Q: What does PET-OMAD-S (machine-learned potential) give for Hg4S2SeTe (space group Cm) (remark: without LO-TO splitting)?
A: The highest Γ-point phonon frequency is 204 cm-1.